Calculated properties

r2SCAN meta-GGA gives hexagonal zirconium nitride [P-62m, #189] ((0001) biaxial strain, ε = +1.2%) a lattice strain Δd/d_0 of the (0001) planes of -0.582 %. PBE0 gives LiHg2BSe4 [I-4] a mean atomic volume of 22.9 Å³ per atom. GGA-PBEsol gives trigonal LiRuF6 [P312, #149] ((11-20) biaxial strain, ε = +1%) (remark: without LO-TO splitting) a top zone-centre optical mode of 639 cm⁻¹. DFT-LDA predicts that trigonal CaAg2Se2 [P-3m1, #164] has a mean atomic volume of 21.3 Å³ per atom.